We ran r²SCAN on Si on O's site in rhombohedral YOF (R-3m) (remark: this charge state isn't settled) and found that its distance of the Si atom from the lattice site, charge +2 is 2.00 Å.